[r2SCAN] Ca3Cu4Si4 [Immm]: mean Bader basin volume (Ca) = 13.5 Å³, mean Bader basin volume (Cu) = 17.6 Å³, mean Bader basin volume (Si) = 22.0 Å³
[r2SCAN] CaPdPtAl2 [P4/nmm]: mean Bader basin volume (Ca) = 13.7 Å³, mean Bader basin volume (Pd) = 26.4 Å³, mean Bader basin volume (Pt) = 37.5 Å³, mean Bader basin volume (Al) = 8.1 Å³
[r2SCAN] Ta2Ru5AlB2 [P4/mbm]: mean Bader basin volume (Ta) = 12.8 Å³, mean Bader basin volume (Ru) = 16.4 Å³, mean Bader basin volume (Al) = 5.1 Å³, mean Bader basin volume (B) = 7.1 Å³
[r2SCAN] Ca₂BiInO₆ [#148]: mean Bader basin volume (Ca) = 12.4 Å³, mean Bader basin volume (Bi) = 12.3 Å³, mean Bader basin volume (In) = 11.7 Å³, mean Bader basin volume (O) = 14.6 Å³
[r2SCAN] MoMn₂PtN [#123]: mean Bader basin volume (Mo) = 13.4 Å³, mean Bader basin volume (Mn) = 10.1 Å³, mean Bader basin volume (Pt) = 22.0 Å³, mean Bader basin volume (N) = 9.0 Å³
[r2SCAN+rVV10] Ca₈P₅ [#38]: mean Bader basin volume (Ca) = 15.3 Å³, mean Bader basin volume (P) = 41.1 Å³
[r2SCAN] ZrRu₂Zn [#123]: mean Bader basin volume (Zr) = 12.1 Å³, mean Bader basin volume (Ru) = 18.3 Å³, mean Bader basin volume (Zn) = 12.3 Å³
[r2SCAN+rVV10] NaBaAs₂ [#62]: mean Bader basin volume (Na) = 10.2 Å³, mean Bader basin volume (Ba) = 29.6 Å³, mean Bader basin volume (As) = 35.8 Å³
[r2SCAN] La₂Ir₄GaSn₃ [#115]: mean Bader basin volume (La) = 21.7 Å³, mean Bader basin volume (Ir) = 24.7 Å³, mean Bader basin volume (Ga) = 14.9 Å³, mean Bader basin volume (Sn) = 18.5 Å³
[r2SCAN] Sc₃Ag₂ [#139]: mean Bader basin volume (Sc) = 14.8 Å³, mean Bader basin volume (Ag) = 29.1 Å³
[r2SCAN] La₂HfRh₃As₄ [#115]: mean Bader basin volume (La) = 21.4 Å³, mean Bader basin volume (Hf) = 15.4 Å³, mean Bader basin volume (Rh) = 19.6 Å³, mean Bader basin volume (As) = 19.9 Å³
[r2SCAN] Sr₂AuIn [#11]: mean Bader basin volume (Sr) = 23.0 Å³, mean Bader basin volume (Au) = 41.5 Å³, mean Bader basin volume (In) = 44.6 Å³
[r2SCAN+U] VP2O7 [P21/c]: mean Bader basin volume (V) = 6.7 Å³, mean Bader basin volume (P) = 2.8 Å³, mean Bader basin volume (O) = 15.6 Å³
[r2SCAN] LiYSe₂ [#166]: mean Bader basin volume (Li) = 4.1 Å³, mean Bader basin volume (Y) = 14.9 Å³, mean Bader basin volume (Se) = 36.9 Å³
[r2SCAN] HfTi₂NiPd₃As₄ [#6]: mean Bader basin volume (Hf) = 13.4 Å³, mean Bader basin volume (Ti) = 10.5 Å³, mean Bader basin volume (Ni) = 12.6 Å³, mean Bader basin volume (Pd) = 18.0 Å³, mean Bader basin volume (As) = 20.4 Å³
[r2SCAN+U] AcCrOsO6 [P312]: mean Bader basin volume (Cr) = 7.5 Å³, mean Bader basin volume (Ac) = 22.5 Å³, mean Bader basin volume (Os) = 10.2 Å³, mean Bader basin volume (O) = 13.9 Å³
[r2SCAN] LaAg₃Si₂ [#12]: mean Bader basin volume (La) = 22.4 Å³, mean Bader basin volume (Ag) = 19.0 Å³, mean Bader basin volume (Si) = 19.5 Å³
[r2SCAN] Mg₂IrGe [#194]: mean Bader basin volume (Mg) = 6.3 Å³, mean Bader basin volume (Ir) = 35.9 Å³, mean Bader basin volume (Ge) = 20.6 Å³
[r2SCAN] Ta₆NiRu₅ [#71]: mean Bader basin volume (Ta) = 13.7 Å³, mean Bader basin volume (Ni) = 13.5 Å³, mean Bader basin volume (Ru) = 18.1 Å³
[r2SCAN+rVV10] Rb₂LiGaCl₆ [#164]: mean Bader basin volume (Rb) = 27.7 Å³, mean Bader basin volume (Li) = 3.4 Å³, mean Bader basin volume (Ga) = 8.9 Å³, mean Bader basin volume (Cl) = 29.8 Å³
[r2SCAN+rVV10] BiIn2S4 [P4/nnc]: mean Bader basin volume (Bi) = 28.8 Å³, mean Bader basin volume (In) = 17.6 Å³, mean Bader basin volume (S) = 30.3 Å³
[r2SCAN] Zr2Co12P7 [P-6]: mean Bader basin volume (Zr) = 12.5 Å³, mean Bader basin volume (Co) = 10.1 Å³, mean Bader basin volume (P) = 13.4 Å³
[r2SCAN] WMo₃ [#71]: mean Bader basin volume (W) = 16.8 Å³, mean Bader basin volume (Mo) = 15.3 Å³
[r2SCAN] Dy(SeO₃)Cl [#62]: mean Bader basin volume (Dy) = 13.7 Å³, mean Bader basin volume (Se) = 16.5 Å³, mean Bader basin volume (Cl) = 33.3 Å³, mean Bader basin volume (O) = 15.8 Å³